Calculated properties

crystal; space group; functional; ΔEf [eV atom⁻¹]
caesium germanium chloride; P21/m; r²SCAN; -1.5